Calculations on gaseous LaCl2(SMe) with PBE0-D3(BJ) yield a r_min(La–Cl), centre to ligand of 2.583 Å, a maximum La-Cl distance between the central atom and its ligands of 2.602 Å, a La-S internuclear separation (center-ligand) of 2.641 Å, an intrinsic atomic orbital charge on the central La of 1.12 e and a Q_Bader of the central La of 2.04 e.
Calculations on gaseous LaCl3(NH3)⁺ (doublet, cation of: amminetrichlorolanthanum) with ωB97X-D3(BJ) yield a shortest center-to-ligand La-Cl distance of 2.526 Å, a center-to-ligand d_max(La–Cl) of 2.724 Å, a La–N separation of 2.638 Å, a smallest Cl–La–Cl bond angle of 58 deg, a ∠(Cl–La–Cl)_max of 125 deg and a smallest ∠(Cl–La–N) of 86 deg.